compound	symmetry	method	modulus of rigidity [GPa]	elastic modulus (E) [GPa]
In2S	R-3m, #166	r²SCAN+rVV10	15	40
SnNbS2	P63/mmc	r²SCAN+rVV10	33	86
NaHfO(AsO4)	C2/c, #15	r²SCAN	44	111
Rb2SrTaO3F3	R3m, #160	r²SCAN	35	90